First-principles data

Within LAK, tetragonal lanthanum yttrium aluminum oxide (La2YAlO6) [P4/mmm] is found to have an atomic volume of 14 A^3/atom.
Within PBEsol, rhombohedral intermetallic CoAg [R-3m] is found to have a formation energy per atom of 0.4 eV/atom.
rhombohedral ordered Zr0.8Ti0.2N [R-3m] was studied in SCAN, where its near-Fermi-level density of states (DOS, window half-width ≈ 0.2 eV) equals 0.345 states/eV per atom.
CsNbO3 [R3m] was studied in PBE (remark: doubtful), where its hole effective mass (harmonic mean over directions) equals 2.439 m_0.
Within WC, monoclinic mercury manganese oxide (HgMn2O4) [C2/c] (remark: doubtful) is found to have a hole effective mass (harmonic mean over directions) of 1.496 m_0.
Within PBEsol, monoclinic ordered Hf0.5Ti0.5S2 [Pc] is found to have a formation energy per atom of -1.3 eV/atom.
orthorhombic yttrium aluminum nitride (Y2AlN3) [Immm] was studied in r2SCAN, where its Debye temperature derived from elastic moduli equals 608.6 K.
trigonal barium magnesium antimonide (BaMg2Sb2) [P-3m1] was studied in PBEsol, where its calculated E_gap equals 0.8 eV.